DFT results

| formula | space group | case | method | result |
|---|---|---|---|---|
| NbCuIn2 | #123 | substitutional Mo on the Nb site, sublattice concentration 1/8 | optPBE-vdW | electronic DOS in a window of about ±0.4 eV centered on the Fermi energy 0.435 states/eV per atom |
| KGa3 | #22 | - | PBEsol | theoretical widest band gap in the vicinity of the Fermi level 0.249 eV; theoretical electronic gap between occupied and empty levels 0.249 eV |